Calculated properties

dissociation of adsorbed CH3CH into adsorbed CH3C and H on the Al/Ru-terminated RuAl(110) surface by harmonic transition-state theory on RPBE//rev-vdW-DF2 (remark: the saddle is mainly another motion than the bond's breaking) => log10(k_1/s⁻¹), forward step, T = 200 °C 13.0, log10(k_1/s⁻¹), forward step, T = 300 °C 13.1, log10(k_1/s⁻¹), forward step, T = 400 °C 13.1, log10 of the reverse rate constant in s⁻¹ at 300 °C, per site at unit coverages 3.3
bare ZrN(100), ordered monolayer of the phosphonic acid C6H7O3P (R-PO(OH)2 → RPO3H* + ½ H2, R = phenyl), 3.18 molecules per nm², 1 per cell by rev-vdW-DF2 (remark: this kind of calculation missed its lab check; such changes were mostly too negative) => coating-induced work function change 0.01 eV
theta-aluminum oxide [C2/m, no. 12], complex of gallium on the aluminum site and nitrogen on the oxygen site, charge 0, spin 1/2, on the Al site with 4 O at a mean 1.77 Å and the O site with 3 Al at a mean 1.79 Å, about C1 symmetry, nucleus: Ga with 3 O at 1.82 to 1.86 Å and 1 N at 1.85 Å, part of the defect, 1.85 Å from the atom with the most spin by PBEsol on HSE06 geometries (remark: the isotropic part lacks core polarization) => A_iso(⁶⁹Ga) -121 MHz, dipolar hyperfine coupling T(⁶⁹Ga) (A∥ = A_iso + 2T) 3.41 MHz
beta-silicon nitride, complex of magnesium on the silicon site and titanium on the silicon site, total magnetization (μB): 1 for q = +1, 0 for q = 0 by DFT-HSE06 (remark: such energies were too low in their lab check) => vertical photoluminescence energy for electron capture at charge +1 4.77 eV, vertical optical transition energy for hole ionization at q = +1 1.00 eV
complexation equilibrium [Au(C2H4O2)(OH)(H2O)2]²⁺ + C2H3O2⁻ ⇌ [Au(C2H3O2)2(H2O)2]⁺ + H2O in water, ligand, in any protonation state: acetate by r2SCAN-D4/SMD//B3LYP-D4 with no outer waters (remark: the same calculation in ωB97M-V/SMD missed its lab check; the method's mean absolute error on like measurements is 10.1 log units) => log K for binding at 25 °C 21.4
a single Ag adatom on monolayer 1T-HfSe2 by r2SCAN+rVV10 (remark: this method missed its lab check on metal adatoms; may depend on the cell and k-mesh) => adsorption energy relative to the free atom (negative = bound) -1.526 eV
α-quartz silica, complex of nitrogen on the oxygen site and sodium at an interstitial site, charge +1, spin 1/2, about C1 symmetry, nucleus: O with 2 Si at 1.61 Å, 2.67 Å from the atom with the most spin by DFT-HSE06 => a_iso(¹⁷O) -11.4 MHz, ¹⁷O dipolar hyperfine coupling T (A∥ = a_iso + 2T) -4.48 MHz, ¹⁷O C_Q -5.28 MHz, asymmetry parameter of the electric-field-gradient (EFG) tensor 0.17, Voronoi spin population of the atom 0.024 electrons, atomic s spin population ρ_s (PAW sphere) 0.002 electrons
bare Si0.5Ge0.5(100), with buckled dimers (p(2×2)), etch step (*Ge)(*GeF)(*Si)SiF → (*Ge)(*Si)SiF2 + *Ge (F moving from its neighbour; once the site has reacted with 1 F2), 1.22 nm² cell by transition-state theory on HSE06-D3(BJ)//r2SCAN+rVV10 (remark: r2SCAN+rVV10 missed its lab check on barriers; one random arrangement of the alloy) => decadic logarithm of the rate coefficient in s⁻¹ for passage over the barrier at 25 °C -7.5, decadic logarithm of the rate coefficient in s⁻¹ for passage over the barrier at 250 °C 1.2, decadic logarithm of the rate coefficient in s⁻¹ for passage over the barrier at 600 °C 5.9
amorphous phase of In-Ga-Zn-O with 1:3:2 cation stoichiometry, Ga atom (bonded to 4 O; 3.78 Å from the defect) at interstitial H (charge -1; as H on metal; nearest metals In at 1.9 Å, Ga at 1.9 Å, Zn at 2.0 Å, Ga at 3.1 Å and Ga at 3.3 Å) by HSE06 on r2SCAN geometries (remark: such values missed their lab check; a learned potential made the glass; usually not the lowest form at this charge) => ⁷¹Ga quadrupole coupling constant (C_Q) -23.6 MHz
the reaction SiF2N(CH3)2* → N(CH3)2* + SiF2* on Mo/Si-terminated tetragonal MoSi2(110) by rev-vdW-DF2 (remark: this method missed its lab check) => transition-state energy relative to the adsorbed reactant 0.94 eV
Mg3CdTe4 [P-43m, no. 215], oxygen on the tellurium site, ordered alloy by DFT-HSE06 (remark: spin-orbit coupling matters here, and is left out; a charge may not be stable; the host's gap may be too narrow) => (-1/0) defect level above the top of the valence band 2.61 eV, (-1/0) defect level below the bottom of the conduction band 0.15 eV, (-2/-1) defect level above the top of the valence band 2.64 eV, (-2/-1) defect level below the bottom of the conduction band 0.12 eV
Ir(111) with a quarter monolayer of O adsorbed at fcc hollows in a (2×2) pattern, W atom (in Cl3OW; bonded to O and 3 Cl, and to O and Ir of the surface) of reacted WOCl4 (split into Cl3OW (on Ir and O) and Cl (on Ir)), surface coverage 0.98 nm⁻² by PBEsol ΔSCF on r2SCAN+rVV10 geometries (remark: not checked against measurements; other products may be lower; less sure for a transition metal in a compound) => ΔBE(W 4f7/2) vs. W bonded to O and 4 Cl in WOCl4(g) (adsorbate-free surface work function added) -3.33 eV
amorphous phase of In-Ga-Zn-O with 1:3:6 cation stoichiometry, Ga atom (bonded to 4 O; 3.47 Å from the defect) at an O vacancy (charge 0; the missing O was bonded to 2 Ga and 2 Zn; nearest metals Ga at 1.5 Å, Zn at 1.6 Å, Zn at 2.3 Å, Ga at 2.7 Å and Ga at 3.5 Å) by LAK on r2SCAN geometries (remark: such values missed their lab check; a learned potential made the glass) => ⁷¹Ga quadrupole coupling constant (C_Q) -20.5 MHz
amorphous Ga-Zn oxide (Ga:Zn = 1:1), O atom (bonded to 2 Ga and 1 Zn; 3.52 Å from the defect) at interstitial H (charge +1; as a hydroxyl; nearest metals Zn at 2.4 Å, Zn at 2.4 Å, Zn at 2.6 Å, Ga at 2.7 Å and Zn at 2.7 Å) by HSE06 on r2SCAN geometries (remark: such values missed their lab check; a learned potential made the glass; includes a lasting rearrangement of the glass) => NQCC C_Q for ¹⁷O 6.09 MHz
RhSi [Pnma], Be migration by the vacancy mechanism, on Si's site, paired with a vacancy of Si, axes b < a < c by PBEsol on r2SCAN geometries (remark: not checked against measurements; activation energies built on it missed their lab check) => migration barrier E_m (∥ [010]) 0.83 eV, upper bound on the migration barrier for three-dimensional diffusion 1.80 eV, peak energy of the highest impurity–vacancy exchange step, measured from the most strongly bound impurity–vacancy pair 0.83 eV
reaction Si2H6* → 2 SiH3* on Rh(211) precovered with 1.7 hfac per nm², 1.78 nm² cell, hfac: hexafluoroacetylacetonate by optB88-vdW//rev-vdW-DF2 (remark: the same calculation in rev-vdW-DF2 missed its lab check on clean surfaces' barriers; the layer has a lower arrangement that the search missed; the layer rearranges into a higher form than its reference, and a lower one may exist; the search may have missed a lower arrangement of the layer; the path may rise further; only an estimate, as no saddle converged) => transition-state energy relative to the gas-phase reactant -0.17 eV
(Dy, H) co-doped anatase TiO2 (1 Dy_Ti + 1 H_i in 16 f.u.), lowest-energy configuration found, zero stress, space group Pm, axes of the ideal anatase cell with a ≤ b by PBEsol on r2SCAN+rVV10 geometries (remark: this method missed its lab check) => ε_∞ along a 6.39, ε^∞_bb 6.50, ε^∞_cc 5.95
amorphous phase of In-Ga-Zn-O with 1:4:1 cation stoichiometry, O atom (bonded to 1 In, 1 Ga and 1 Zn; 3.40 Å from the defect) at an O vacancy (charge 0; the missing O was bonded to 1 In and 2 Ga; nearest metals Ga at 1.3 Å, In at 1.9 Å, Ga at 2.0 Å, Zn at 3.3 Å and Ga at 3.4 Å) by DFT-r2SCAN (remark: not checked against measurements; a learned potential made the glass; with the core hole its sign may differ) => initial-state O 1s binding energy relative to the average for oxygen in the defect-free film -0.55 eV, initial-state chemical shift of the O 1s XPS binding energy from the same atom's defect-free value 0.06 eV
Si(110), with one H on each top Si atom, O atom (bonded to Ru, and to Si of the surface; one of 2 alike) of intact adsorbed RuO4, coverage 0.80 per nm² by r2SCAN+rVV10 (remark: at best metastable, as a reacted form is lower; a bond of the surface opens) => d(O–Ru) 1.89 Å, interatomic distance of the O-Si bond (adsorbate to substrate) 1.70 Å, height h above the top non-H atom of the adsorbate-free slab 2.6 Å
dissociation of adsorbed SiF3N(CH3)2 into adsorbed N(CH3)2 and SiF3 on Si-terminated ZrSi2(021) (lattice parameters c < a < b) by RPBE//rev-vdW-DF2 (remark: not checked against measurements) => reaction energy at infinite separation of the adsorbed species -0.67 eV
an extra Ru atom in amorphous SnO2, charge 0, mean over cells' lowest sites by r2SCAN+rVV10 on r2SCAN geometries (remark: not checked against measurements; a learned potential made the glass; charge or spin leaves the guest in some cells) => E_sol vs. bulk Ru 0.14 eV, E_sol (ref. free Ru atom) -6.53 eV
Mn in place of Al at the Σ11 (113)[1-10] symmetric tilt boundary of an L1_2 Al3Sc bicrystal, substitutional at the most open Al site, one solute per 1.11 nm² by DFT-r2SCAN (remark: not checked against measurements) => E_seg relative to a substitutional site in bulk Al3Sc (negative if bound) -0.08 eV
the reaction HCOOH* → HCO* + OH* on Ru(10-15) precovered with 5.9 C2H5 per nm², 1.35 nm² cell by harmonic transition-state theory on RPBE//rev-vdW-DF2 (remark: the layer rearranges into a higher form than its reference, and a lower one may exist; the layer rearranges into a lower form than its reference; the layer has a lower arrangement that the search missed; the barrier may be too high, as the path starts above the reactants' lowest state; the search may have missed a lower arrangement of the layer) => log10 of the reverse rate constant in s⁻¹ at 300 °C, per site at unit coverages 0.5
cubic BAs [F-43m], interstitial Au by DFT-HSE06 (remark: a lower state may be missing; a charge may not be stable; this method missed its lab check on levels) => zero-phonon line for hole capture in charge state 0 1.38 eV
ruthenium monosilicide [Pm-3m, no. 221], silicon diffusion via vacancies, native-atom diffusion, not impurity diffusion by RPBE on r2SCAN geometries (remark: not checked against measurements; activation energies built on it missed their lab check) => activation energy for migration in three dimensions 1.76 eV
amorphous Ga-Zn oxide (Ga:Zn = 2:1), 10 O atoms (those within 4 Å of the defect) at an O vacancy (charge +2; the missing O was bonded to 2 Ga and 1 Zn; nearest metals Ga at 2.3 Å, Ga at 2.5 Å, Ga at 2.6 Å, Zn at 3.1 Å and Ga at 3.4 Å) by DFT-r2SCAN (remark: not checked against measurements; a learned potential made the glass; without the cell's charged background, about 0.2 eV higher per unit of positive charge) => initial-state contribution to the mean oxygen 1s binding-energy shift from the same atoms in the absence of the defect 0.05 eV
amorphous In-Ga-Zn oxide (In:Ga:Zn = 2:3:1), Ga atom (bonded to 4 O; 3.82 Å from the defect) at an O vacancy (charge 0; the missing O was bonded to 2 Ga and 1 Zn; nearest metals Ga at 1.6 Å, Ga at 1.7 Å, Zn at 2.7 Å, Ga at 3.4 Å and Zn at 3.5 Å) by DFT-r2SCAN (remark: not checked against measurements; a learned potential made the glass; with the core hole its sign may differ) => initial-state Ga 1s binding energy relative to the average for gallium in the defect-free film 0.14 eV, initial-state chemical shift of the Ga 1s XPS binding energy from the same atom's defect-free value 0.04 eV
Lu-substituted wurtzite GaN (33.3% cation-site substitution), (0001)-oriented film at -2% epitaxial strain, biaxial, one Ga32Lu16N48 special quasirandom structure, uniform switching through the hexagonal layered (h-BN-type) phase by HSE06 on r2SCAN+rVV10 geometries (remark: not checked against measurements) => transition-state energy for polarization switching, relative to the initial polar state 447.0 meV per formula unit
otherwise clean 2×2 adatom reconstruction of Ge(111), reaction Cl* + H* → HCl(g) (recombinative desorption) at an adatom and the nearest rest atom (Ge-Cl and Sn-H), periodic surface cell, 1.66 nm² by r2SCAN+rVV10 => ZPE correction to E_a -0.09 eV, zero-point energy correction to the reaction energy to the separated products -0.03 eV
gaseous GeHI, name: iodogermylene by binary-encounter-Bethe (BEB) theory on G0W0 levels//ωB97X-D3(BJ) (remark: not checked against measurements) => electron-impact ionisation rate coefficient for Maxwellian electrons at kT = 2 eV 6.8e-16 m³/s, electron-impact ionisation rate coefficient for Maxwellian electrons at kT = 3 eV 4.6e-15 m³/s, electron-impact ionisation rate coefficient for Maxwellian electrons at kT = 5 eV 2.4e-14 m³/s, electron-impact ionisation rate coefficient for Maxwellian electrons at kT = 10 eV 9.9e-14 m³/s
monoclinic hafnia, complex of scandium on the hafnium site and titanium on the hafnium site, charge -1, atom: O with 1 Ti at 1.83 Å, 1 Sc at 2.15 Å and 1 Hf at 2.16 Å, 1.8 Å from the defect by PBEsol ΔSCF on r2SCAN geometries (remark: such values missed their lab check) => O 1s XPS chemical shift vs. the equivalent site in the defect-free crystal -0.25 eV, O 1s core-level shift with respect to the site-averaged pristine bulk value -0.49 eV
amorphous In-Ga-Zn oxide (In:Ga:Zn = 5:1:3), O atom (bonded to 3 In and 1 Zn; 3.09 Å from the defect) at an O vacancy (charge 0; the missing O was bonded to 3 In and 1 Zn; nearest metals Zn at 1.7 Å, In at 2.0 Å, In at 2.2 Å, In at 2.8 Å and Zn at 3.0 Å) by DFT-r2SCAN (remark: not checked against measurements; a learned potential made the glass; it may ionize in a larger cell; with the core hole its sign may differ) => initial-state O 1s binding energy relative to the average for oxygen in the defect-free film 0.02 eV, initial-state chemical shift of the O 1s XPS binding energy from the same atom's defect-free value -0.01 eV